Simulation summary

According to DFT-HSE06, a Hf atom (bonded to 6 O at 1.97 to 2.20 Å; 4.9 Å into the amorphous HfO2 from the SiO2/HfO2 interface nearest the channel's upper face) in a stack of HfO2/SiO2 on Si0.75Ge0.25(001) strained to Si (remark: one small model of the interface; the alloy is an ordered stand-in) has an IAO-derived net atomic charge q(Hf) in the ground state of 1.56 e.
At the DFT-r2SCAN level, Sc diffusion via vacancies in Re (P6$_{3}$/mmc) (substituting for Re, as a complex with a vacant Re site) (remark: not checked against measurements) shows a migration barrier within the (001) plane of 1.65 eV, an upper bound on the migration barrier for three-dimensional diffusion of 1.74 eV, an energy of the highest solute–vacancy exchange transition state above the lowest-energy solute–vacancy pair of 0.10 eV and an impurity–vacancy binding energy (positive if attractive) of 0.54 eV.